According to PBEsol on r2SCAN+rVV10 geometries, the short-circuited TiN(111)/wz-GaN(0001)/TiN(111) heterostructure with each electrode terminated by its N plane (sharp-interface monodomain model, 8 cation planes, TiN (NaCl prototype, Fm-3m) strained to the film's in-plane cell) (remark: the same calculation in HSE06 missed its lab check; the electrode is strained by up to 6.6%; an electrode reconstructed; sensitive to the k-mesh; in GaN, electron barriers came out too high and hole barriers too low) has an electron barrier height for polarization directed away from the interface of 0.92 eV, an n-type SBH (polarization into the interface) of 0.81 eV, a depth of the valence-band maximum below the electrode Fermi level (P away from the interface) of 1.01 eV and a Schottky barrier for holes ΦBp (P toward the contact) of 1.12 eV.

At the r2SCAN+rVV10 level, an O atom (in ClMoO2; bonded to Mo; accepting an H bond from O; one of 2 alike) of the adsorbed product of the step O-H* + MoO2Cl2 → O-MoO2Cl* + HCl on hydroxyl-covered MgO(111) bearing 13.1 bridge-bonded OH per nm² (surface coverage 1.09 nm⁻²) (remark: the product may have lower forms) shows a r(O-Mo) of 1.70 angstrom, a r(H···A) as hydrogen-bond acceptor from O–H of 2.09 angstrom and a height z (z = 0 at the top heavy atom of the adsorbate-free surface) of 2.4 angstrom.